formula	case	method	remark	mean Born dynamical charge of cerium in the a direction [e]	mean cerium dynamical effective charge along the b axis [e]	⟨Z*cc⟩ of Ce [e]	mean Born dynamical charge of oxygen in the a direction [e]	mean oxygen dynamical effective charge along the b axis [e]	⟨Z*cc⟩ of O [e]
perovskite BaTiO3 with 1 Ce for Ti in 8 formula units	stress-free, space group R3m, pseudocubic axes a ≤ b ≤ c	PBEsol on r²SCAN+rVV10 geometries	not checked against measurements	6.23	6.23	6.23	-2.85	-2.85	-2.85